{"formula": "Ga-Zn-O in the amorphous phase (Ga:Zn at. ratio 2:1)", "case": "24 Zn atoms, quenched structure 1, no defects", "xc": "r²SCAN with semicore states", "remark": "such values missed their lab check; a learned potential made the glass", "avg. ⁶⁷Zn QCC magnitude (C_Q, all sites) [MHz]": 22.6, "average magnitude of C_Q(⁶⁷Zn) for the 18 Zn atoms bonded to 4 O [MHz]": 21.8, "average magnitude of C_Q(⁶⁷Zn) for the 4 Zn atoms bonded to 5 O [MHz]": 21.2}